{"formula": "RuCp2 adsorbed on GaN(0001), with NH2 on three in four of the top Ga atoms and NH3 on the rest", "case": "coverage 0.95 per nm², intact", "xc": "r²SCAN+rVV10", "remark": "not checked against measurements; the slab has an unscreened polarization field", "adsorption energy (negative if bound) [eV]": -0.54}
{"formula": "free-standing brookite TiO2(010) slab with 3 cation layers", "case": "indexed with a = 9.2 Å, b = 5.4 Å, c = 5.1 Å, no adsorbates", "xc": "r²SCAN+rVV10", "remark": "not checked against measurements", "surface stress along the cell's 5.12 Å edge (positive if tensile) [N/m]": 0.59, "surface stress perpendicular to the cell's 5.12 Å edge (positive if tensile) [N/m]": -2.17, "magnitude of the shear surface stress along the cell's 5.12 Å edge [N/m]": 0.00}
{"formula": "the aqueous cleavage of the Si-Si bond of SiF3-SiH3 (a cluster model of silicon) by water", "case": "3 further explicit waters, in pure water, associative path", "xc": "PBE0-D3(BJ)/SMD//B3LYP-D4", "remark": "this method missed its lab check; the change with temperature is unreliable", "log10 of the Eyring rate per bond in s⁻¹ (80 °C, in pure water)": -2.7, "log10 of the Eyring rate per bond in s⁻¹ (160 °C, in pure water)": -1.3}
{"formula": "cyclo[CCCH(O)CHCHCH] adsorbed on Mo(321)", "xc": "rev-vdW-DF2", "net Bader charge on the adsorbate [e]": -2.23, "work function change on adsorption (one adsorbate per 1.11 nm²) [eV]": -0.37, "highest harmonic wavenumber of the adsorbate [cm-1]": 3053}
{"formula": "the aqueous cleavage of the Ge-Ge bond of Ge(GeH3)F2-GeH3 (a cluster model of germanium) by HF2⁻", "case": "3 further explicit waters, etchant at 1 mol/L, associative path", "xc": "ωB97M-V/SMD//B3LYP-D4", "remark": "this method missed its lab check", "Gibbs energy of the reactant complex relative to the separated reactants (25 °C) [kJ/mol]": 16.0, "Gibbs energy of the first intermediate relative to the separated reactants (adduct, 25 °C) [kJ/mol]": 15.4, "Gibbs energy of the second intermediate relative to the separated reactants (with the bond broken and a new group on the center, 25 °C) [kJ/mol]": 115.0, "Gibbs energy of the third transition state relative to the separated reactants (2 H transfers, 25 °C) [kJ/mol]": 117.0, "Gibbs energy of the product complex relative to the separated reactants (25 °C) [kJ/mol]": -12.6}
{"formula": "first intermediate in the aqueous cleavage of the Ge-Sn bond of GeF3-SnH3 (a cluster model of GeSn) by F⁻", "case": "3 further explicit waters, etchant at 1 mol/L, associative path; at this point: adduct", "xc": "B3LYP-D4/C-PCM", "Ge-Sn distance (bond to the leaving group) [Å]": 2.632}
{"formula": "unmodified WO3(001) in the monoclinic phase", "case": "ordered monolayer of the sulfonic acid C10H5F17O3S (R-SO3H → RSO3* + H*, R = 1H,1H,2H,2H-perfluorodecyl, H* on a surface anion), molecular coverage 1.84 nm⁻², 1 per periodic cell", "xc": "rev-vdW-DF2", "remark": "this kind of calculation missed its lab check; such changes were mostly too negative; protons moved, so the layer isn't quite the equation's product", "change in work function on coating (the step in the vacuum level, with no band bending) [eV]": -0.66}
{"formula": "gaseous InH(NMe2)2", "case": "name: bis(dimethylamido)hydridoindium", "xc": "ωB97M-V//ωB97X-D3(BJ)", "In 5p share of the extra electron's orbital in the relaxed anion [%]": 50, "In 5s share of the extra electron's orbital in the relaxed anion [%]": 21, "N 2p share of the extra electron's orbital in the relaxed anion [%]": 13, "H 1s share of the extra electron's orbital in the relaxed anion [%]": 10, "share of the extra electron's orbital in the relaxed anion that lies outside the free atoms' occupied shells [%]": 4, "root-mean-square radius of the extra electron's orbital in the relaxed anion [Å]": 2.2}
{"formula": "α-cristobalite SiO2(101) surface with 4.9 single silanol groups per nm²", "case": "band of the symmetric N-H stretch of NH2 bonded to Hf (one mode per cell) at the reacting site after the step O-HfCl3* + NH3 → O-HfCl2(NH2)* + HCl (earlier: HfCl4 binds at O-H and loses Cl as HCl), in-plane cell area of 1.6 nm²", "xc": "r²SCAN+rVV10", "remark": "the product may have lower forms", "mean length of the stretching bonds [Å]": 1.015, "Cartesian force constant between the bond's two atoms (along the bond) [eV/Å²]": 41.2}
{"formula": "reaction 2 Rh(Me-amd)(CO)2(g) + 9 AlH3(N(CH3)3)(g) → Rh2Al9(s) + 2 CH3NC(CH3)NCH2(g) + 9 N(CH3)3(g) + 4 CO(g) + 29/2 H2(g)", "case": "Me-amd: N,N'-dimethylacetamidinate", "xc": "rev-vdW-DF2", "remark": "this method missed its lab check, putting depositions too far uphill", "electronic reaction energy [eV]": -0.36, "reaction free energy with each gas at 1 bar (200 °C) [eV]": -12.27, "reaction free energy with each gas at 1 bar (300 °C) [eV]": -14.52, "reaction free energy with each gas at 1 bar (400 °C) [eV]": -16.78}
{"formula": "the gas-phase dissociation NbO(NH2)⁺ → NbO⁺ + NH2", "xc": "ωB97M-V//ωB97X-D3(BJ)", "remark": "not checked against measurements", "dissociation energy at 0 K [eV]": 3.81}
{"formula": "RuO2F⁻ formation by electron attachment to gas-phase RuO2F2 with loss of a neutral fluorine atom", "xc": "PBE0-D3(BJ)//ωB97X-D3(BJ)", "remark": "not checked against measurements", "thermochemical threshold energy at 0 K [eV]": 0.06}
{"formula": "He–Ge pair (neutral atoms, isolated)", "case": "lowest-lying electronic state obtained", "xc": "scalar-relativistic r²SCAN", "highest occupied orbital energy (2.2 Å apart) [eV]": -4.64, "highest occupied orbital energy (2.4 Å apart) [eV]": -4.66}
{"formula": "Al3Pd2Ca", "sg": "P6/mmm", "case": "DFT-r2SCAN optimised crystal structure", "xc": "HSE06 + Boltzmann transport with a constant mean free path", "remark": "the same calculation in r2SCAN missed its lab check; a component's sign depends on the scattering that is assumed", "ordinary weak-field Hall coefficient at 295 K (negative if electron-like) (field along a) [×10⁻¹⁰ m³/C]": 2.05, "ordinary weak-field Hall coefficient at 295 K (negative if electron-like) (field along c) [×10⁻¹⁰ m³/C]": -5.08, "ordinary weak-field Hall coefficient at 295 K (negative if electron-like) (averaged over directions) [×10⁻¹⁰ m³/C]": -0.330}
{"formula": "Hf-substituted perovskite SrTiO3 (2 Hf on Ti sites per 8 formula units)", "case": "one quasi-random cell, stress-free, space group Cmc21, pseudocubic axes a ≤ b ≤ c", "xc": "DFT-LDA", "remark": "not checked against measurements; functionals give different space groups", "lattice constant a [Å]": 3.903, "lattice constant b [Å]": 3.903, "lattice constant c [Å]": 3.905, "volume per formula unit [Å³]": 59.49, "mean bond angle at the anions that join octahedra [degrees]": 166.0, "largest deviation of a cell angle from 90° [degrees]": 0.2}
{"formula": "trisilicon tetranitride", "sg": "P63/m", "case": "beta-Si3N4 structure type, [0001] compression test, cell otherwise relaxed", "xc": "r2SCAN meta-GGA", "remark": "past the first instability in r2SCAN", "transverse strain (perpendicular to the load and to [2-1-10], at 12% compressive strain) [%]": 2.0, "transverse strain (perpendicular to the load and to [2-1-10], at 14% compressive strain) [%]": 2.3, "transverse strain (perpendicular to the load and to [2-1-10], at 16% compressive strain) [%]": 2.6, "transverse strain (perpendicular to the load and to [2-1-10], at 18% compressive strain) [%]": 2.9, "transverse strain (perpendicular to the load and to [2-1-10], at 20% compressive strain) [%]": 3.0, "transverse strain (perpendicular to the load and to [2-1-10], at 22% compressive strain) [%]": 3.4}
{"formula": "gaseous Ni(NH3)", "case": "name: amminenickel", "xc": "ωB97M-V//ωB97X-D3(BJ)", "Ni 3d share of the extra electron's orbital in the fragmented anion [%]": 95, "root-mean-square radius of the extra electron's orbital in the fragmented anion [Å]": 0.9}
{"formula": "bare Cu(111) surface", "case": "reaction [C6H5S]* + HfCp(NMe2)3 → NMe2* + [C6H5S]Hf(C5H5)(NMe2)2 (HfCp(NMe2)3 = (cyclopentadienyl)tris(dimethylamido)hafnium) at a full inhibitor layer of benzenethiol (bound by PhSH → C6H5S* + ½ H2; 5.4 per nm²), A = 1.48 nm² per cell", "xc": "optB88-vdW//r²SCAN+rVV10", "remark": "not checked against measurements; a surface atom is drawn up, over an unknown barrier", "reaction energy (from the separated reactants to the adsorbed products) [eV]": -0.01, "reaction energy (from the separated reactants to the separated products) [eV]": 1.88}
{"formula": "wolfram", "sg": "Im-3m", "case": "isolated [100] nanowire with a diameter of 0.62 nm, made, 6 atoms per unit cell", "xc": "PBEsol on rescaled r²SCAN geometries", "remark": "not checked against measurements", "excess energy over the bulk crystal (0 K) [eV/atom]": 2.395, "excess energy per nominal surface area (0 K) [J/m²]": 3.76}
{"formula": "AlN with an amorphous structure", "case": "reaction Al-N + NH3 → Al-NH2 + H-N of one molecule with one Al-N bond, at one 1.86 Å bond picked for a low product, with the attacked Al bonded to 4 N, and the leaving N to 4 Al at angles of 94°, 101° and 139° to the bond", "xc": "PBE0-D3(BJ) on r²SCAN+rVV10 geometries", "remark": "barely checked against measurements; a learned potential made the glass; other bonds change too; probably about 0.2 eV too low, to judge by coupled cluster on molecules; the search is unsure in glasses with a metal; the attacked bond doesn't fully break; includes a lasting rearrangement of the glass", "transition-state energy (relative to the free gas and the empty glass) [eV]": 0.42}
{"formula": "monoclinic hafnium(IV) oxide", "sg": "P21/c", "case": "Hf-site Mo, charge +1, spin 1/2, about C1 symmetry, nucleus: Mo with 7 O at 1.89 to 2.26 Å, part of the defect and with the most spin", "xc": "DD-PBE0 on HSE06 geometries", "net spin on the atom (in its Voronoi cell) [electrons]": 0.822}
{"formula": "ZrO2", "sg": "P42/nmc", "case": "Pd on Zr's site", "xc": "DD-RSH-CAM", "distance from the Pd atom to its nearest neighbour, O (charge +6) [Å]": 1.90, "displacement of the Pd atom from the lattice site (charge +6) [Å]": 0.80, "distance from the Pd atom to its nearest neighbour, O (charge +2) [Å]": 1.91, "displacement of the Pd atom from the lattice site (charge +2) [Å]": 0.30, "distance from the Pd atom to its nearest neighbour, O (charge 0) [Å]": 1.96, "displacement of the Pd atom from the lattice site (charge 0) [Å]": 0.43}
{"formula": "GaAs", "sg": "F-43m", "case": "in biaxial tension in (111), equal strains in the plane, free along its normal", "xc": "HSE06 on r²SCAN geometries", "remark": "not checked against measurements", "ideal biaxial strength (estimated at r2SCAN's peak strain) [GPa]": 13.0}
{"formula": "tantalum(III) nitride", "sg": "P-6m2", "case": "WC prototype, fully relaxed shear in the (10-10)[0001] slip system", "xc": "DFT (PBEsol)", "true shear stress (at 1.4% shear strain) [GPa]": 3.56, "true shear stress (at 3.5% shear strain) [GPa]": 8.82, "true shear stress (at 7% shear strain) [GPa]": 17.0, "true shear stress (at 10.5% shear strain) [GPa]": 23.6, "true shear stress (at 12.2% shear strain) [GPa]": 25.8, "true shear stress (at 14% shear strain) [GPa]": 26.9}
{"formula": "an isolated pair of neutral He and Ag atoms", "case": "lowest electronic state found, head-on collision, by centre-of-mass energy", "xc": "scalar-relativistic LDA", "remark": "not checked against measurements", "distance of closest approach (at 1 eV) [Å]": 1.625, "distance of closest approach (at 3 eV) [Å]": 1.366, "distance of closest approach (at 10 eV) [Å]": 1.106, "distance of closest approach (at 30 eV) [Å]": 0.875, "distance of closest approach (at 100 eV) [Å]": 0.630, "distance of closest approach (at 300 eV) [Å]": 0.4433}
{"formula": "gas-phase dissociative electron attachment e⁻ + P(NMe2) → P + NMe2⁻", "xc": "r²SCAN-D4//ωB97X-D3(BJ)", "remark": "not checked against measurements", "thermochemical threshold energy at 0 K [eV]": 2.27}
{"formula": "Cd-doped Pbcn Hf0.5Zr0.5O2 (3.12 cat.% Cd) with compensating O vacancies on 1.56% of O sites", "case": "stress-free, Zr16Hf15CdO63 SQS supercell, one configuration", "xc": "r²SCAN+rVV10", "volume per cation site [Å³]": 36.58}
{"formula": "bixbyite diindium trioxide", "sg": "Ia-3", "case": "In-site Ir, at the 8a Wyckoff position with 6 O nearest neighbours, average distance 2.18 Å", "xc": "DD-RSH-CAM", "remark": "the carriers may be the host's own; a charge may not be stable; a further charge may be stable", "highest stable charge [e]": 4}
{"formula": "gas-phase reaction [Cd(OH)2]2 → 2 Cd(OH)2", "xc": "r²SCAN-D4//PBE0-D3(BJ)", "remark": "not checked against measurements; a structure keeps a stray imaginary mode", "dissociation enthalpy at 298 K [kJ/mol]": 134.6}
{"formula": "gaseous MoMe(CO)3", "case": "name: tricarbonyl(methyl)molybdenum", "xc": "ωB97M-V//ωB97X-D3(BJ)", "C 2p share of the extra electron's orbital in the relaxed anion [%]": 37, "Mo 4d share of the extra electron's orbital in the relaxed anion [%]": 28, "O 2p share of the extra electron's orbital in the relaxed anion [%]": 22, "Mo 5s share of the extra electron's orbital in the relaxed anion [%]": 8, "root-mean-square radius of the extra electron's orbital in the relaxed anion [Å]": 2.2}
{"formula": "CH3C(CH)OH adsorbate on Ru(10-11)", "xc": "rev-vdW-DF2", "shortest bond from adsorbate C to surface Ru [Å]": 2.05, "shortest bond from adsorbate O to surface Ru [Å]": 2.23, "longest C-H bond length within the adsorbate [Å]": 1.13, "longest C-C bond length within the adsorbate [Å]": 1.50, "C-O bond length within the adsorbate [Å]": 1.46, "O-H bond length within the adsorbate [Å]": 0.99}
{"formula": "bare CoSi2(111) slab whose topmost trilayer is Si–Co–Si", "case": "N atom (bonded to 2 C and Zr, and to Si of the surface; one of 3 alike) of intact adsorbed Zr(NEtMe)4, adsorption density 0.91 nm⁻²", "xc": "PBEsol ΔSCF on r²SCAN+rVV10 geometries", "remark": "its lab check passed, but had no case like this", "core-level N 1s binding energy (from the Fermi level, calibrated to one measured line) [eV]": 398.98}